{"formula": "Ba₃PbO₄", "sg": "Amm2, #38", "xc": "MVS", "electron effective mass [m₀]": 0.90}